Calculations on TaPt2S6 (C2/m) with rev-vdW-DF2 yield an E_form of -0.63 eV per atom.

Calculations on ordered Cd0.25Zn0.75O (Cm) with GGA-PBE yield an E_form of -1.30 eV per atom.

Calculations on Sn2SiC (Cm) with r²SCAN+rVV10 (remark: doubtful: it includes the strain energy of another functional's geometry) yield an E_form of 0.57 eV per atom.

Calculations on Zn3SeTe2 (P-3m1) with AM05 yield an E_form of -0.20 eV per atom.

Calculations on NbVNi (Amm2) with GGA-PBE yield an E_form of -0.18 eV per atom.

With GGA-PBE, we obtain for Ga2SiO5 (Pnma) an E_form of -2.16 eV per atom.

With r2SCAN meta-GGA, we obtain for CrAl2B6 (R-3m) (remark: doubtful: it includes the strain energy of another functional's geometry) an E_form of -0.15 eV per atom.

Calculations on Ni9Pt2Pd (P4/mmm) with MACE-MPA-0 (machine-learned potential) yield an E_form of -0.03 eV per atom.

With SCAN, we obtain for germanium(II) sulfide (GeS) (F-43m) (remark: doubtful: it includes the strain energy of another functional's geometry) an E_form of 0.08 eV per atom. Experiment gives GeS (orthorhombic, Pnma) a formation enthalpy of -69 kJ/mol.

Calculations on K2SnGeCl6 (Pm) with GGA-PBEsol yield an E_form of -1.40 eV per atom.

With LAK, we obtain for Ti2Ta2VN5 (I4mm) (remark: doubtful: it includes the strain energy of another functional's geometry) an E_form of -1.31 eV per atom.

Calculations on Pb3Ga5 (C222) with DFT-LDA yield an E_form of 0.09 eV per atom.

Calculations on ordered Hf0.625Zr0.375Si (C2) with SevenNet-0 (machine-learned potential) yield an E_form of -0.87 eV per atom.

Calculations on Ir2Co3Ni (C2/m) with GGA-PBE (remark: doubtful: it includes the strain energy of another functional's geometry) yield an E_form of 0.06 eV per atom.

Calculations on WReS2Te2 (P-6m2) with PBE+D3(BJ) yield an E_form of -0.20 eV per atom.

With GGA-PBEsol, we obtain for carborundum (SiC) (P63/mmc) an E_form of 0.43 eV per atom. As measured, SiC (phase not stated) has a formation enthalpy of -65.3 kJ/mol (298 K, marked uncertain).